Calculated properties

| formula | symmetry | system | theory | remark | result |
|---|---|---|---|---|---|
| HfPtCuIn | #93 | - | r²SCAN | - | volume 17.5 Å³/atom |
| Mo3Hg | #223 | - | GGA-PBEsol | - | density of states within about 0.2 eV of the Fermi level 0.523 states/eV per atom; shear modulus (Hill average) 65.59 GPa; Young's modulus (Hill average) 180.6 GPa; elastic constant C11 400.5 GPa; elastic constant C12 165.7 GPa; elastic constant C44 43.49 GPa |
| NbRuGe | P-6m2 | - | GGA-PBEsol | - | lowest optical phonon at the zone centre (negative if imaginary) 116.3 cm⁻¹ |
| ZnIn4As4S | R3m | - | HSE | - | theoretical band gap 0.58 eV |
| Sr2ZrIrO6 | #12 | at 6 GPa | MS-B86bl | - | magnetic moment 0.10 μB/atom |
| Ca3SiO | #74 | - | HSE | doubtful: it includes the strain energy of another functional's geometry | formation energy -1.51 eV/atom |
| La6FeCoC8 | #2 | - | r²SCAN | - | volume 17.0 Å³/atom |
| Sr3Ta2ZrO9 | #164 | - | r²SCAN | - | density of states within about 0.4 eV of the Fermi level 0.208 states/eV per atom; shear modulus (Hill average) 85.77 GPa; Young's modulus (Hill average) 223.2 GPa; elastic constant C11 295.1 GPa; elastic constant C12 120.7 GPa; elastic constant C13 145.8 GPa |